Calculated properties

Within DFT-PBEsol, orthorhombic Ag2K2Se4Ti [C222] is found to have a formation energy per atom of -0.90 eV atom⁻¹.

NbRu2Al3 [P4/mmm] (+3.38% shear strain between [001] and [100]) was studied in MS-PBEl, where its DOS near E_F (about ±0.2 eV) equals 0.689 states/eV per atom, its strain energy equals 6.352 meV atom⁻¹ and its shear stress τ equals 4.186 GPa.

tetragonal Nb7Ru [I4/mmm] was studied in PET-OMat-S (machine-learned potential), where its V/N equals 17.7 Å³ per atom.

cubic PuZn2 [Fd-3m] was studied in DFT-PBEsol, where its K_0 equals 80 GPa.

Within rVV10, triclinic C6H8B2O4 [P-1] is found to have an effective mass of electrons of 1.62 m_0.

Within DFT-r2SCAN, Ge3Sn2SeTe4 [Cm] is found to have an orientationally averaged effective hole mass (harmonic average) of 0.134 m_0.

rhombohedral LAO was studied in DFT (LDA), where its effective mass of electrons equals 0.78 m_0.

LaAg2InO2Se2 [P4mm] (on the lattice of LaAg2BiO2Se2) was studied in vdW-DF2, where its calculated E_gap equals 0.00 eV.